Calculated properties

| crystal | symmetry | system | theory | remark | result |
|---|---|---|---|---|---|
| LaIr2O6 | P-31m | - | MACE-MPA-0 (machine-learned potential) | - | ΔHf -1.7 eV/atom |
| Ag4Zn2Ga5 | C2/m | (110) slab, film thickness 8.7 Å | r2SCAN+SOC | - | average DOS within approximately ±0.2 eV of the Fermi level 0.271 states/eV per atom |
| IrF4 | Fdd2 | (100) surface, 14.0 Å film | HISS | - | E_vac − E_CBM 6.4 eV |
| K2HgSnTe4 | I-42m | - | r²SCAN | - | atomic volume 35 Å³ per atom |
| Co3PtNi2 | I41/amd | - | r²SCAN | - | bulk modulus B0 224 GPa |
| Ge2ZrTiO6 | R3m | substitutional Al on the Ge site (site 2 of 2), 1 in every 6 substituted | HSE06 | - | calculated width of the largest electronic gap close to EF 1.550 eV; calculated E_gap (HOMO-LUMO) 1.550 eV; total spin magnetic moment of the cell 1 μB; largest atomic spin magnetic moment 0.257 μB |
| MgZn4 | C2/m | neutral Zn vacancy, 30-atom cell | r²SCAN | - | avg. 1NN radial relaxation around the defect (+ outward, − inward) -0.049 angstrom; largest atomic shift in the host crystal 0.614 angstrom |
| W4STe7 | Cm | Sb substituting for Te (site 2 of 7), 1 in 14 | MACE-MPA-0 (machine-learned potential) | doubtful: it includes the strain energy of another functional's geometry | substitution energy E_sub 0.9 eV |
| Mn5Ga6 | Immm | (010) slab, film thickness 9.2 Å | r2SCAN+rVV10 | - | work function Φ 4.3 eV |
| Y8GeAs4S3 | R-3m | substitutional Sb on the As site (site 2 of 2), 1 in every 8 substituted | GGA-PBEsol | - | substitution energy E_sub 1.2 eV |
| SrMgC4 | C2/m | - | PET-OMat-S (machine-learned potential) | - | atomic volume 16 Å³ per atom |
| Ba2SrAg6 | P6/mmm | substitutional Pb on the Ag site, 5.56% Pb doping | r²SCAN | - | lattice constant a 8.390 angstrom; cell length c 4.298 angstrom; ⟨d⟩ from the doped site to its 3 NNs 2.877 angstrom; per-atom volume change ΔV/V0 1.661 % |
| Ti3Pt5Ag4 | Cm | - | r2SCAN-L | - | calculated VBM–CBM gap 0.0 eV |
| Mg3V2O8 | R-3m | (0001) surface, 9.1 Å film | MS2 | doubtful: it includes the strain energy of another functional's geometry | surface energy σ 1.7 J/m2 |
| Ru3IrCu2Al6 | P4/mmm | - | r²SCAN | - | average DOS within approximately ±0.4 eV of the Fermi level 0.454 states/eV per atom |
| AgCu2 | I4/mmm | neutral Ag vacancy, calculated in a cell of 27 atoms | OFR2 | - | average DOS within approximately ±0.4 eV of the Fermi level 0.278 states/eV per atom |
| SrLaTeSe | R3m | (11-20) slab, film thickness 11.0 Å | TASK | - | work function Φ 1.4 eV |
| Ir2RhS8 | P-1 | - | GGA-PBEsol | - | ΔHf -0.5 eV/atom |
| La6CO5 | C2/m | - | HISS | - | calculated VBM–CBM gap 0.0 eV |
| AgInSe2 | R-3m | substitutional Ti on the In site, 1 in every 7 substituted | GGA-PBEsol | - | average DOS within approximately ±0.4 eV of the Fermi level 0.302 states/eV per atom |
| Ti3Ru | Immm | (100) surface, 9.2 Å film | HSE06 | - | work function Φ 3.2 eV |
| CsKNa10As4 | C2/m | - | MACE-MPA-0 (machine-learned potential) | - | ΔHf -0.4 eV/atom |
| AgAuCl4 | - | freestanding sheet | HSE06 | - | E_vac − E_CBM 5.6 eV |
| TaRu | - | (010)-oriented film, ca. 10 Å thick, outermost ruthenium exchanged for cobalt | HSE06 | doubtful | work function Φ 5.0 eV |